SiO2 on Si(110), Si dangling bond (backed by three Si, a centre of the Pb family) near the interface, 0.9 Å into the Si from interface 1, total charge 0, reaction: Si• + HF → Si-F + H by HISS (remark: one path at one site in one model; not checked against measurements) → reaction energy from separated reactants to separated products 0.23 eV
a Si dangling bond (backed by one Ge, one O and one Si) near the interface of HfO2/SiO2 on Si0.5Ge0.5(001) strained to Si, 0.7 Å into the Si0.5Ge0.5 from interface 1, the upper (001) face of Si0.5Ge0.5 against SiO2, total charge 0, reaction: Si• + H2 → Si-H + H by RPBE (remark: one path at one site in one model; the same calculation in HSE06 missed its lab check) → reaction energy from separated reactants to separated products 1.27 eV
Ge DB with Ge_2O backbonding near the SiO2/Ge(001) interface, 0.6 Å into the Ge from interface 1, total charge 0, reaction: Ge• + H2 → Ge-H + H by DFT (r2SCAN) (remark: one path at one site in one model; not checked against measurements) → reaction energy from separated reactants to separated products 1.51 eV